DFT results

crystal  space group  theory  Pd 4d orbital occupancy per atom  centroid of the occupied Pd 4d PDOS (E_VBM = 0) [eV]  O 2p orbital occupancy per atom  centroid of the occupied O 2p PDOS (E_VBM = 0) [eV]
Li8PdO6  #148  DFT-r2SCAN  7.9  -3.54  5.3  -2.06